a 4-layer stack of BN in Ab Ca Ab Bc stacking (sites lettered from the bottom, anions in capitals) was studied in rev-vdW-DF2 (remark: not checked against measurements), where its mean electrostatic potential at layer 2's atoms minus layer 1's (from the bottom) equals -103.1 mV, its mean electrostatic potential at layer 3's atoms minus layer 2's (from the bottom) equals 136.3 mV and its mean electrostatic potential at layer 4's atoms minus layer 3's (from the bottom) equals 108.1 mV.
a 5-layer stack of WS2 in AbA BcB CaC AcA CbC stacking (stacking order: bottom → top, anions: uppercase) was studied in optB86b-vdW (remark: not checked against measurements), where its mean electrostatic potential at layer 2's atoms minus layer 1's (from the bottom) equals -49.6 mV, its mean electrostatic potential at layer 3's atoms minus layer 2's (from the bottom) equals -57.6 mV, its mean electrostatic potential at layer 4's atoms minus layer 3's (from the bottom) equals -0.7 mV and its mean electrostatic potential at layer 5's atoms minus layer 4's (from the bottom) equals -63.7 mV.
Within rev-vdW-DF2 with spin-orbit coupling, a 4-layer stack of MoS2 in AbA BcB AbA BaB stacking (sites lettered from the bottom, anions in capitals) (remark: not checked against measurements) is found to have a mean electrostatic potential at layer 2's atoms minus layer 1's (from the bottom) of -51.2 mV, a mean electrostatic potential at layer 3's atoms minus layer 2's (from the bottom) of 59.9 mV and a mean electrostatic potential at layer 4's atoms minus layer 3's (from the bottom) of -8.9 mV.
Within rev-vdW-DF2, a 4-layer stack of WSe2 in AbA CaC BcB CbC stacking (sites lettered from the bottom, anions in capitals) (remark: not checked against measurements) is found to have a mean electrostatic potential at layer 2's atoms minus layer 1's (from the bottom) of 62.1 mV, a mean electrostatic potential at layer 3's atoms minus layer 2's (from the bottom) of 52.6 mV and a mean electrostatic potential at layer 4's atoms minus layer 3's (from the bottom) of -9.2 mV.